{"formula": "PbSe₃ (lead selenide)", "sg": "No. 11", "xc": "r²SCAN+rVV10", "volume [Å³ per atom]": 30}